First-principles data

Experiment gives Co (phase not stated) a mean surface energy of 2.282 J/m² (high temperature, printed temperature unit doubtful).
Task: estimate the EAM (force field) result for a Co(001) slab (No. 227) (7.6 Å thick film).
Answer: surface energy 2.7 J/m2

Task: estimate the DFT-PBEsol result for an IrCuAl2(10-10) slab (No. 186) (3.6 Å thick film).
Answer: surface energy 2.3 J/m2

Task: estimate the DFT-PBEsol result for a Ge2Sb2Te5(110) slab (No. 2) (10.1 Å thick film).
Answer: surface energy 0.2 J/m2

Task: estimate the CHGNet 0.3.0 (machine-learned potential) result for a La2NiSnO6(010) slab (No. 14) (5.8 Å thick film).
Answer: surface energy 0.7 J/m2

Experiment gives TiO2 (rutile, P42/mnm) a mean surface energy of 2.2 J/m² (surface enthalpy).
Q: What does SevenNet-0 (machine-learned potential) give for a bronze-phase TiO2(001) slab (12.5 Å thick film)?
A: The surface energy is 0.4 J/m2.

Experimentally, the (110) surface of InAs (F-43m) has a surface energy of 0.43 J/m² (single crystal, (110) face, indentation).
Task: estimate the RPBE result for a zinc-blende InAs(110) slab (No. 216) (8.8 Å thick film) (remark: doubtful: it includes the strain energy of another functional's geometry).
Answer: surface energy 0.3 J/m2

Task: estimate the DFT-PBEsol result for a TiWGe2Si2(110) slab (No. 22) (6.2 Å thick film).
Answer: surface energy 2.1 J/m2

Q: What does LAK give for a trigonal Te(0001) slab (10.0 Å thick film)?
A: The surface energy is 0.5 J/m2.

Task: estimate the PET-OMAD-S (machine-learned potential) result for an IrSbS(100) slab (No. 31) (5.8 Å thick film).
Answer: surface energy 1.4 J/m2

Task: estimate the DFT-PBEsol result for a HfTa4C5(100) slab (No. 12) (4.6 Å thick film).
Answer: surface energy 4.2 J/m2

Q: What does PBE+D4 give for a GaAlNP(11-20) slab (No. 160) (7.0 Å thick film) (remark: doubtful: it includes the strain energy of another functional's geometry)?
A: The surface energy is 0.7 J/m2.

Task: estimate the MACE-MPA-0 (machine-learned potential) result for the (100) surface of In3GaTe2Se2 (C2) (4.1 Å film).
Answer: surface energy 0.1 J/m2

As measured, TaC (phase not stated) has a mean surface energy of 1.29 J/m² (1373 K).
Q: What does DFT (LDA) give for the (110) surface of rock-salt TaC (Fm-3m) (9.4 Å film) (remark: doubtful: it includes the strain energy of another functional's geometry)?
A: The surface energy is 3.9 J/m2.

Q: What does DFT (r2SCAN) give for a RuCoGeSi(100) slab (No. 4) (4.6 Å thick film) (remark: doubtful: it includes the strain energy of another functional's geometry)?
A: The surface energy is 2.1 J/m2.

Task: estimate the RPBE result for a TiNiSi4(11-20) slab (No. 166) (5.5 Å thick film) (remark: doubtful: it includes the strain energy of another functional's geometry).
Answer: surface energy 1.4 J/m2

Task: estimate the MACE-MPA-0 (machine-learned potential) result for the (001) surface of CoPtGeSi (P21) (11.0 Å film).
Answer: surface energy 1.0 J/m2